First-principles data

r²SCAN+D4 predicts that ordered GeTe0.5S0.5 (Pmc2_1) has a net magnetic moment μ of 0.00 Bohr magnetons per atom.
r²SCAN+rVV10 gives K2AuAsS4 (P2_1/m) a net magnetic moment μ of 0.00 Bohr magnetons per atom.
r²SCAN+rVV10 predicts that CsCdBi (P4/nmm) has a net magnetic moment μ of 0.00 Bohr magnetons per atom.
DFT (r2SCAN) gives MgPtAl2 (Cmcm) a net magnetic moment μ of 0.00 Bohr magnetons per atom.
DFT (r2SCAN) predicts that La2Mg2GeO7 (P-42_1m) has a net magnetic moment μ of 0.00 Bohr magnetons per atom.
PBE0 predicts that MgBeTe2 (I-42d) has a net magnetic moment μ of 0.00 Bohr magnetons per atom.
r²SCAN+U gives La4Ti3O12 (R-3) a net magnetic moment μ of 0.00 Bohr magnetons per atom.
DFT (r2SCAN) gives TaAl (Cmmm) a net magnetic moment μ of 0.00 Bohr magnetons per atom.
DFT (r2SCAN) predicts that Heusler ScPd2Ga has a net magnetic moment μ of 0.00 Bohr magnetons per atom.
DFT (r2SCAN) gives K3Ag2 (C2/c) a net magnetic moment μ of 0.00 Bohr magnetons per atom.
r²SCAN+rVV10 gives Sc5Ge2Sb2 (Cmce) (remark: the magnetic order is undecided) a net magnetic moment μ of 0.07 Bohr magnetons per atom.
DFT (r2SCAN) predicts that Y4ZnN3 (P63/mmc) (remark: the magnetic order is undecided) has a net magnetic moment μ of 0.08 Bohr magnetons per atom.
DFT (r2SCAN) gives Sc6AsS3 (C2/m) a net magnetic moment μ of 0.00 Bohr magnetons per atom.
DFT (r2SCAN) gives iron orthosilicate (Pnma) a net magnetic moment μ of 0.00 Bohr magnetons per atom.
DFT (r2SCAN) gives nickel(III) oxide (R-3) a net magnetic moment μ of 0.00 Bohr magnetons per atom.
r²SCANh predicts that Mg9Si5 (P63/m) has a net magnetic moment μ of 0.00 Bohr magnetons per atom.